DFT results

## ordered Hf₀.₅Zr₀.₅S₃ (space group Pm), electrons in the conduction band
r2SCAN+SOC results
maximum PF/τ at 300 K: 7.7 ×10¹⁰ W/(m K² s)
maximum PF/τ at 600 K: 18 ×10¹⁰ W/(m K² s)
maximum PF/τ at 900 K: 39 ×10¹⁰ W/(m K² s)